Calculated properties

ωB97X-D3(BJ) predicts that the gas-phase protolysis Sn(CH3)(OH)3 + H2O → Sn(OH)4 + CH4 has a r(Sn–O) for the bond formed in the first product of 1.94 Å, a Mayer bond order of the first product's new tin–oxygen bond of 1.00, a charge on Sn in the first product from Hirshfeld population analysis of 0.82 e, a H–C internuclear separation for the new bond in the second-listed product of 1.10 Å and a Mayer bond order (MBO) of the newly formed H–C bond in the second product of 1.00.
B3LYP-D4/C-PCM predicts that the third transition state in the aqueous cleavage of the Sn-O bond of Sn(CH3)(OH)2-OSn(OH)2CH3 (a cluster model of a tin-oxo resist) by HF2⁻ (3 further explicit waters, etchant at 1 mol/L, a path on which the metal first binds the new group; at this point: Sn-O breaks) has a d(Sn–O) for the bond to the leaving group of 2.855 Å and an unsigned wavenumber of the imaginary mode of 66 cm⁻¹.